formula; symmetry; method; remark; energy of mixing from Co3Ni and Co3Ir in the P-6m2 structure [meV/atom]
Co9NiIr2; P-62m; DFT-LDA; doubtful: it includes the strain energy of another functional's geometry; -33.91